DFT results

| formula | space group | system | theory | remark | E_form [eV] |
|---|---|---|---|---|---|
| ordered MnS₀.₅Se₀.₅ | R3̄m | neutral sulfur self-interstitial, 28-atom supercell, elemental reference states | MACE-MPA-0 (machine-learned potential) | - | 1.33 |
| BaPbO3 | Imma | neutral O vacancy (4-fold site), 30-atom cell, from the pure elements | DFT-PBEsol | - | 1.63 |
| ordered Ga₀.₂₅Al₀.₇₅N | P4̄2m | neutral gallium on the aluminum site (site 1 of 2), -3% biaxial (001) strain, 32-atom supercell, elemental reference states | DFT-PBEsol | - | 1.85 |
| ordered GaTe₀.₂₅Se₀.₂₅S₀.₅ | P3m1 | neutral selenium vacancy, 32-atom supercell, elemental reference states | MACE-MPA-0+D3(BJ) (machine-learned potential) | - | 2.85 |
| CaMn₂Te₃ (calcium manganese telluride) | P3̄m1 | neutral calcium vacancy, 24-atom supercell, elemental reference states | DFT-PBE | not the ground state; doubtful: it includes the strain energy of another functional's geometry | 2.41 |
| TaWS₄ (tantalum tungsten sulfide) | P6̄m2 | neutral sulfur vacancy (next to 3 W), 24-atom supercell, elemental reference states | PBE+D3(BJ) | - | 3.84 |
| TaGe2 | P3212 | neutral Ge-on-Ta antisite, 27-atom cell, Ta-rich | PET-MAD-S 1.6 (machine-learned potential) | - | 3.71 |
| Ti-Mo-Al compound Ti₃MoAl₈ | Amm2 | neutral interstitial carbon, 36-atom supercell, elemental reference states | DFT (LDA) | doubtful: it includes the strain energy of another functional's geometry | -0.01 |